DFT results

We ran PBEsol on GdTi7C8 [P4/mmm] (far pair) and found that its minimum Gd–Gd separation is 4.372 angstrom. When the (010) surface of ScTeSe [Cmcm] (21.7 Å film) is calculated with SOGGA (remark: doubtful: it includes the strain energy of another functional's geometry), the surface formation energy is 0.64 J m-2. We ran r2SCAN on a neutral vacancy on the Ta sublattice in ferrous tantalate (FeTa2O6) [C2/m, no. 12] (36-atom cell, from the pure elements) (remark: doubtful: it includes the strain energy of another functional's geometry) and found that its ΔEf is 8.66 eV. When the Cu5Rh (010) surface [C2/m, no. 12] (7.3 Å film) is calculated with HSE06 (remark: doubtful: it includes the strain energy of another functional's geometry), the surface formation energy is 1.58 J m-2. We ran PBEsol on the ordered YP0.8Sb0.2 (11-20) surface [R-3m, no. 166] (8.0 Å film) and found that its DOS within ~0.2 eV of EF is 0.236 states/eV per atom. When the MoPd3Pt3 (0001) surface [P63/m, no. 176] (9.0 Å film) is calculated with PBEsol, the DOS within ~0.2 eV of EF is 0.925 states/eV per atom. When a neutral vacancy on the O sublattice in portlandite (CaH2O2) (45-atom cell) is calculated with HISS, the theoretical largest eigenvalue gap in the neighborhood of the Fermi level is 6.450 eV and the theoretical occupied-unoccupied gap is 6.450 eV. When Hg substituting for Au in CsAuZnTe2 [Cmme] (12.5% Hg) is calculated with r2SCAN50, the theoretical occupied-unoccupied gap is 2.849 eV, the total spin moment ms of the cell is 1 μ_B and the maximum local spin moment is 0.218 μ_B.